N vacancy near the interface of SiO2 on Si3N4 (model 2), 0.0 Å deep in a-Si3N4, measured from interface 1 by HSE06 (remark: one site in one model; the glass itself may hold the carrier; the defect moves or rebonds away from this site; includes a wider rearrangement of the stack; its rebonding leaves an atom further out short of a bond; an unsure charge correction; this method missed its lab check) => (+3/+1) charge transition level above the VBM of amorphous Si3N4 0.77 eV